{"formula": "beta-Ga2O3", "sg": "C2/m", "case": "substitutional N on the O site complexed with a vacancy on the Ga sublattice, 4 O around the Ga site (mean 1.84 Å) and 3 Ga around the O site (mean 1.87 Å), M = 0 μ_B for charge +2, 1 μ_B for charge +1", "xc": "HSE06", "remark": "one charge is never the lowest (negative U); the same atoms are lower as another defect; it has rearranged away from the named sites; the host also self-traps holes; such values missed their lab check", "emission width at 0 K (hole capture at charge +1) [eV]": 0.62}
{"formula": "monoclinic HfO2", "sg": "P21/c", "case": "Si on Hf's site next to interstitial H, net spin 0 μB at charge +1 and 1 μB at charge 0", "xc": "DD-r2SCAN", "remark": "one charge is never the lowest (negative U); one vibration describes it poorly; the host also self-traps holes; such values missed their lab check", "emission width at 0 K (hole capture at charge 0) [eV]": 0.50}
{"formula": "diamond (C)", "case": "substitutional Ti, overall spin moment 1 μB when the defect charge is +1, 0 μB when it is 0", "xc": "HISS", "remark": "such values missed their lab check", "emission width at 0 K (electron capture at charge +1) [eV]": 0.38}
{"formula": "3C-SiC", "case": "substitutional Mn on the Si site, overall spin moment 4 μB when the defect charge is -1, 5 μB when it is -2", "xc": "r2SCAN", "remark": "one charge would lose its carrier to a band; such values missed their lab check", "emission width at 0 K (hole capture at charge -2) [eV]": 0.34}
{"formula": "zinc-blende GaAs", "sg": "F-43m", "case": "Ga on As's site next to a vacancy of As, net spin 1 μB at charge -2 and 0 μB at charge -3, in a metastable form at charge -2", "xc": "HISS", "remark": "one charge is never the lowest (negative U); the same atoms are lower as another defect; such values missed their lab check", "emission width at 0 K (electron capture at charge -2) [eV]": 0.17, "emission width at 0 K (hole capture at charge -3) [eV]": 0.12}
{"formula": "monoclinic ZrO2", "sg": "P21/c", "case": "Cd on Zr's site, net spin 1 μB at charge -1 and 0 μB at charge -2", "xc": "HISS", "remark": "one charge is never the lowest (negative U); such values missed their lab check", "emission width at 0 K (electron capture at charge -1) [eV]": 0.61}